Computed values

Task: estimate the GGA-PBEsol result for Ti3Rh6In2Sn [#71].
Answer: volume 15.2 Å³ per atom

Q: What does r²SCAN give for In2Al3N3P2 [#160] (-1.5% uniaxial strain along [0001])?
A: The volume is 15.8 Å³ per atom.

Q: What does rev-vdW-DF2 give for In2CaF4 [#139]?
A: The volume is 17.4 Å³ per atom.

Q: What does r2SCAN+D4 give for C6H8F4Hg2N2 [#2]?
A: The volume is 9.9 Å³ per atom.

Q: What does PET-MAD-S 1.6+D3(BJ) (machine-learned potential) give for Ga6Al2Se5S3 [P3m1]?
A: The volume is 23.3 Å³ per atom.

Q: What does GGA-PBEsol give for Ca6MoWO12 [#148] (+1% uniaxial strain along [11-20])?
A: The volume is 13.8 Å³ per atom.

Task: estimate the GGA-PBEsol result for MnZnF4 [#1] (remark: not the ground state).
Answer: volume 12.1 Å³ per atom

Task: estimate the HISS result for MnCoPd2Ni2 [#10] (-0.75% uniaxial strain along [010]) (remark: doubtful: the cell isn't fully relaxed).
Answer: volume 13.8 Å³ per atom

Task: estimate the r²SCAN result for HfMnIrRh [#216].
Answer: volume 15.7 Å³ per atom

Task: estimate the SG4 result for Sb3Te3O [#176].
Answer: volume 29.1 Å³ per atom

Task: estimate the r²SCAN result for BaYCu2Si2 [#164].
Answer: volume 21.6 Å³ per atom

Task: estimate the MS-PBEl result for Ti2InN MAX phase (+1.5% biaxial strain in the (0001) plane).
Answer: volume 14.7 Å³ per atom

Task: estimate the GGA-PBEsol result for LaRh2Ga2 [#129].
Answer: volume 18.4 Å³ per atom

Task: estimate the CHGNet 0.3.0 (machine-learned potential) result for MgHf4TiNi6 [#44].
Answer: volume 15.4 Å³ per atom

Task: estimate the r2SCAN+D3(BJ) result for Ta3ReS8 [P-6m2].
Answer: volume 19.1 Å³ per atom

Q: What does MACE-MPA-0 (machine-learned potential) give for Hf3Sc3Rh4In6 [#38]?
A: The volume is 19.8 Å³ per atom.